α-cristobalite SiO2(101) with 4.9 single silanols per nm², band of the bend of OH bonded to Si (mixed with the Si-O stretch of OH bonded to Si; motion of the slab's own bonds; the 3rd highest in wavenumber of 3 such; one mode per cell) at the reacting site after the step O-H* + SiPh(OMe)3 → O-SiPh(OMe)2* + MeOH, 1.6 nm² cell; GGA-PBEsol (remark: not checked against measurements; another conformer than in r2SCAN+rVV10; the product may have lower forms; rough, from few k-points); infrared intensity (per cell, summed over both in-plane directions): 140 km/mol